ZrCo3B2 [P6/mmm, hexagonal] / r²SCAN+rVV10 / shear modulus: 147 GPa / Young's modulus: 373 GPa
RhPdSn [Pnma], (101) surface / r2SCAN meta-GGA / surface energy: 1.4 J/m2
pseudowollastonite-type SrGeO3 [C2/c, monoclinic] / r2SCAN meta-GGA / magnetic moment: 0.0 μB/atom
Ga5As3Te3(100) surface [Pc, monoclinic] / r²SCAN+rVV10 (remark: may be polar) / surface energy: 0.6 J/m2
TmCuTe2 [P3m1, trigonal] / r2SCAN meta-GGA (remark: 4f moments left out) / magnetic moment: 0.0 μB/atom
CuHf4N3 [R-3m, rhombohedral] / HSE06 hybrid DFT / calculated band gap: 0.0 eV
antifluorite Be2C / r²SCAN+rVV10 / lattice thermal conductivity in its best direction at 300 K by the Boltzmann equation in r2SCAN: 110.95 W/(m K)
ε-FeSi [P213], (201) surface / r2SCAN meta-GGA / surface energy: 2.1 J/m2
Cu8Ge [I4/mmm, tetragonal] / r2SCAN meta-GGA / ratio of the second-greatest to the greatest of the three principal plasma energies: 0.91 / share of sunlight that a flat surface absorbs: 21 % / transmittance of daylight through a film 200 nm thick: 0.00 % / plasmonic quality −ε1/ε2 at 555 nm: 1.08 / reflectance at 555 nm: 67 % / contrast of the reflectance between polarisations at 555 nm: 5 points
GeSe2 [Fdd2, orthorhombic] / r2SCAN meta-GGA / lattice thermal conductivity along a at 300 K by the Boltzmann equation in r2SCAN: 0.56 W/(m K) / lattice thermal conductivity along b at 300 K by the Boltzmann equation in r2SCAN: 0.46 W/(m K) / lattice thermal conductivity along c at 300 K by the Boltzmann equation in r2SCAN: 0.25 W/(m K) / free path beyond which half of the heat is carried at 300 K by the Boltzmann equation in r2SCAN: 3.8 nm / mean lattice thermal conductivity with one isotope of each element at 300 K by the Boltzmann equation in r2SCAN: 0.43 W/(m K) / share of the heat-carrying phonons' scattering that is by four-phonon collisions at 300 K by the Boltzmann equation in r2SCAN: 31.0 %
VSbO5 [C2/c, monoclinic] / r²SCAN+U / volume: 14 Å³/atom
Mg2ZnTe3 [Cc, monoclinic] / r²SCANh / formation energy: -0.9 eV/atom
orthorhombic PtSi [Pnma, orthorhombic] / r2SCAN meta-GGA / density: 12.29 g/cm³ / energy above competing phases: -32 meV/atom / cohesive energy: 5.86 eV/atom / states at Fermi level: 0.22 per eV per atom [observed: density 12.394 g/cm³ (MnP type, X-ray density)]
defect chalcopyrite CdAl2Te4 / TASK / calculated excess of the least direct gap over the band gap in TASK: 0.05 eV
Ca2Ga2O5 [Pbca, orthorhombic] / HSE06 hybrid DFT / calculated least direct gap: 4.94 eV / calculated band gap with spin-orbit coupling: 4.94 eV
K2BeSnTe4 [I-42m] / strained cells' stresses (r²SCAN) / longitudinal modulus, as AMSET was given it: 37 GPa